Computed values

tetragonal ordered Ta0.5Nb0.5C (space group No. 123) by PET-OMAD-S (machine-learned potential) → c44 100.3 GPa, ν_H 0.289, isotropic aggregate V_P 6.525 km/s, transverse sound velocity v_t of the polycrystalline aggregate 3.556 km/s, Θ_D (elastic) 531.3 K